We ran scalar-relativistic r2SCAN on a free pair of neutral sulfur and molybdenum atoms (lowest-lying state found, classical elastic scattering, repulsive part of the interaction, S initially at rest, vs. Mo lab kinetic energy) (remark: not checked against measurements) and found that its nuclear stopping power per unit atomic number density at 399 eV is 574 eV Å², its nuclear stopping power per unit atomic number density at 1198 eV is 1060 eV Å², its nuclear stopping power per unit atomic number density at 3993 eV is 1770 eV Å² and its nuclear stopping power per unit atomic number density at 11978 eV is 2560 eV Å².

When an H atom (neighbours In at 1.75 Å (which has 4 O), Zn at 1.76 Å (3 O); nearest O at 2.73 and 2.77 Å; H at 2.00 Å) at an O vacancy holding two H (charge 0; as two H on metals; the missing O was bonded to 1 In, 1 Ga and 1 Zn; nearest metals Ga at 2.0 Å, Zn at 2.2 Å, In at 2.2 Å, Ga at 3.0 Å and Zn at 3.7 Å) in underdense amorphous InGaZnO4 of density 4.75 g/cm³ is calculated with r²SCAN (remark: such values missed their lab check, which had only other elements; a learned potential made the glass), the nuclear quadrupole coupling constant C_Q of ²H is 0.063 MHz and the quadrupolar asymmetry parameter η_Q is 0.47.

We ran ωB97M-V//ωB97X-D3(BJ) on the gas-phase dissociative electron attachment e⁻ + AlCl2(OH2) → AlCl(OH2) + Cl⁻ (remark: not checked against measurements) and found that its thermochemical threshold E_th(0 K) is -0.26 eV.

When acid-mediated hydrolysis of the silicon–fluorine bond by aqueous H3O⁺ on a halogen-etched silicon surface modeled as a Si(SiH3)3–F cluster (microsolvated by 3 additional H2O, c(etchant) = 1 mol/L, direct path without an adduct) is calculated with r2SCAN-D4/SMD//B3LYP-D4 (remark: this method missed its lab check; a structure keeps a stray imaginary mode; rough, as its top isn't a saddle; probably too high, as the hydronium must stay beside the bond), the maximum Gibbs energy rise from the reactants or any minimum to a later transition state at 25 °C is 91.5 kJ/mol and the log10 of the pseudo-first-order Eyring rate constant per bond in s⁻¹ at 25 °C and 1 mol/L etchant is -3.2.

We ran r²SCAN on interstitial F in ScAl (Pm-3m) (most stable site, F next to 2 Al and 4 Sc, F taken from F2 gas) (remark: not checked against measurements) and found that its solution energy without ZPE correction is -3.13 eV and its dissolution energy including zero-point vibrational energy is -3.12 eV.

We ran r²SCAN on an O atom (bonded to 1 In, 1 Ga and 1 Zn; 3.39 Å from the defect) at interstitial H (charge +1; as a hydroxyl; nearest metals Zn at 2.3 Å, Zn at 2.3 Å, In at 2.6 Å, In at 2.9 Å and In at 3.0 Å) in amorphous In-Ga-Zn oxide (In:Ga:Zn = 3:1:2) (remark: such values missed their lab check; a learned potential made the glass) and found that its ¹⁷O quadrupolar coupling constant C_Q is 5.45 MHz and its quadrupolar asymmetry parameter η_Q is 0.15.

When polar Pca2₁ Hf0.25Zr0.75O2 containing Gd on 12.5% of cation sites together with compensating O-site vacancies on 3.12% of O sites (no applied stress, random alloy modelled by one Zr21Hf7Gd4O62 SQS, single-domain, axis convention: 1 the longest axis, 3 parallel to P on the fluorite-referenced branch) is calculated with HSE06 (remark: not checked against measurements; the polar phase is strongly distorted; a more distorted form of the stress-free polar phase is lower; uncertain, as one strain is very soft; linear only in small strains; functionals disagree widely), the d33 is 0.3 pm/V.

When a surface Al atom (bonded to 6 Ru and 4 Al, and to Ga of the adsorbate; 0.1 Å below the adsorbate-free surface's top heavy atom; one of 2 alike) beside reacted GaEt3 (split into C2H5Ga (on Al and Ru) and 2 × C2H5 (on Ru)) on pristine RuAl (110) facet (surface coverage 1.00 nm⁻²) is calculated with r2SCAN+rVV10 (remark: other products may be lower), the d_min(Al–Ru) is 2.51 Å, the length of the longest aluminum–ruthenium bond is 2.64 Å, the shortest Al–Al bond length is 2.86 Å, the Al-Al bond length (max) is 3.00 Å and the Al(surface)-Ga(adsorbate) bond distance is 2.81 Å.

When the gas-phase abstraction Ga(C2H5)3 + OH → Ga(C2H4)(C2H5)2 + H2O is calculated with ωB97X-D3(BJ), the ΔS_rxn at 298 K and 1 bar is 3.0 J/(mol K) and the vibrational zero-point term in Δ_rH is 1.9 kJ/mol.

We ran PBE0-D3(BJ)//ωB97X-D3(BJ) on the gas-phase dissociative ionization e⁻ + BF3(PMe3) → BF3⁺ + PMe3 + 2 e⁻ (remark: not checked against measurements) and found that its thermochemical threshold E_th(0 K) is 15.84 eV.

When a rocksalt (RS) GaN supercell with 6.25 substitutional Be atoms per 100 cation sites and 2.08 compensating vacancies per 100 N sites (fully relaxed, single Ga45Be3N47 SQS) is calculated with HSE06 on r2SCAN+rVV10 geometries (remark: the same calculation in r2SCAN+rVV10 missed its lab check), the E − E_wz is 878.7 meV per formula unit.

When the reaction ZrCp(NMe2)3 → Zr(C5H5)(NMe2)2* + NMe2* (ZrCp(NMe2)3 = (cyclopentadienyl)tris(dimethylamido)zirconium) on clean W(110) surface (supercell area of 1.13 nm²) is calculated with r2SCAN+rVV10 (remark: this method missed its lab check on barriers; crowded by its periodic images; the adsorbed molecule has a nearly broken bond), the ΔE‡ (from the adsorbed state) is 1.03 eV.